{"formula": "BaSeSrTe", "sg": "R3m", "case": "(112̄0) surface plane, 9.3 Å film", "xc": "WC", "remark": "doubtful: it includes the strain energy of another functional's geometry", "surface energy γ [J m⁻²]": 0.6}
{"formula": "Ag2CdGeSeTe3", "sg": "Cm", "case": "(010) surface, 4.4 Å film", "xc": "DFT (PBEsol)", "surface energy γ [J m⁻²]": 0.3}
{"formula": "In₃NP₂", "sg": "Cmc2₁", "case": "(1 1 0) surface plane, 3.8 Å film", "xc": "DFT (PBEsol)", "surface energy γ [J m⁻²]": 0.5}
{"formula": "O₂Sb₃Sr₆", "sg": "I4/mmm", "case": "(1 0 1) surface plane, 14.6 Å film", "xc": "HISS", "remark": "doubtful: it includes the strain energy of another functional's geometry", "surface energy γ [J m⁻²]": 0.5}
{"formula": "Cd₅OS₄", "sg": "I4̄m2", "case": "(1 0 0) surface plane, 6.1 Å film", "xc": "r2SCAN+D3(BJ)", "remark": "doubtful: the cells may differ in a second way, such as a distortion that only some of them made, so their differences needn't come from the stated change", "surface energy γ [J m⁻²]": 0.7}
{"formula": "CuInMgTi", "sg": "P4mm", "case": "(1 1 0) surface plane, 6.4 Å film", "xc": "PET-OMat-S (machine-learned potential)", "surface energy γ [J m⁻²]": 1.0}
{"formula": "strontium mononitride (SrN)", "sg": "C2/m", "case": "(0 0 1) surface plane, 13.3 Å film", "xc": "SevenNet-0 (machine-learned potential)", "surface energy γ [J m⁻²]": 0.3}
{"formula": "IrO₄W", "sg": "Cmmm", "case": "(0 1 0) surface plane, 13.4 Å film", "xc": "rev-vdW-DF2", "remark": "doubtful: it includes the strain energy of another functional's geometry", "surface energy γ [J m⁻²]": 1.1}
{"formula": "AgCuAl2S4", "sg": "I-42m", "case": "(100) surface, 13.3 Å film", "xc": "HSE06 hybrid DFT", "remark": "doubtful: it includes the strain energy of another functional's geometry", "surface energy γ [J m⁻²]": 1.2}
{"formula": "Hf₄PSi", "sg": "P4/mcc", "case": "(1 0 1) surface plane, 6.0 Å film", "xc": "DFT (PBEsol)", "surface energy γ [J m⁻²]": 2.3}
{"formula": "Co₄Fe", "sg": "P3̄m1", "case": "(101̄0) surface plane, 8.5 Å film", "xc": "DFT (PBEsol)", "surface energy γ [J m⁻²]": 2.6}
{"formula": "F₆Li₂Nb", "sg": "P3̄1m", "case": "(101̄1) surface plane, 12.5 Å film", "xc": "SevenNet-0 (machine-learned potential)", "surface energy γ [J m⁻²]": 0.4}
{"formula": "rock salt argentous fluoride", "sg": "Fm3̄m", "case": "(0 0 1) surface plane, 12.2 Å film", "xc": "PET-MAD-S 1.6 (machine-learned potential)", "surface energy γ [J m⁻²]": 0.4}
{"formula": "Ag₂SrTe₂", "sg": "P3̄m1", "case": "(101̄1) surface plane, 14.2 Å film", "xc": "DFT (PBEsol)", "surface energy γ [J m⁻²]": 0.2}
{"formula": "calcium metatantalate (CaTa₂O₆)", "sg": "C2/m", "case": "(0 1 0) surface plane, 5.7 Å film", "xc": "MACE-MPA-0+D3(BJ) (machine-learned potential)", "surface energy γ [J m⁻²]": 1.2}
{"formula": "chalcopyrite AgInSe2", "sg": "I-42d", "case": "(110) surface, 8.6 Å film", "xc": "DFT-LDA", "remark": "doubtful: it includes the strain energy of another functional's geometry", "surface energy γ [J m⁻²]": 0.4}
{"formula": "Fe₂Pt₃", "sg": "Fdd2", "case": "(0 1 0) surface plane, 9.7 Å film", "xc": "EAM (force field)", "remark": "doubtful: the cells may differ in a second way, such as a distortion that only some of them made, so their differences needn't come from the stated change", "surface energy γ [J m⁻²]": 2.6}
{"formula": "Au₂Pd", "sg": "R3̄m", "case": "(101̄1) surface plane, 6.1 Å film", "xc": "EAM (force field)", "surface energy γ [J m⁻²]": 1.3}
{"formula": "Co₂CuSn₄", "sg": "R3̄m", "case": "(0001) surface plane, 8.7 Å film", "xc": "SevenNet-0 (machine-learned potential)", "surface energy γ [J m⁻²]": 0.6}
{"formula": "Co₄MoNb", "sg": "P3̄m1", "case": "(101̄0) surface plane, 12.1 Å film", "xc": "HSEsol", "remark": "doubtful: it includes the strain energy of another functional's geometry", "surface energy γ [J m⁻²]": 2.8}
{"formula": "CoPSc", "sg": "Pnma", "case": "(0 1 0) surface plane, 9.3 Å film", "xc": "r2SCAN+rVV10", "surface energy γ [J m⁻²]": 2.4}
{"formula": "CdO", "sg": "P63/m", "case": "(0001) surface, 3.7 Å film", "xc": "HSE06 hybrid DFT", "surface energy γ [J m⁻²]": 0.6, "measured": "CdO (Fm-3m): mean surface energy 0.5 J/m² (rough surface enthalpy from heat of dissolution of powder, heat of solution calorimetry)"}
{"formula": "cesium dibromoiodate(I) (CsIBr₂)", "sg": "R3̄m", "case": "(101̄0) surface plane, 11.1 Å film", "xc": "HSE06 hybrid DFT", "surface energy γ [J m⁻²]": 0.1}
{"formula": "Mo₅Ta", "sg": "P3̄m1", "case": "(112̄0) surface plane, 8.9 Å film", "xc": "EAM (force field)", "surface energy γ [J m⁻²]": 2.2}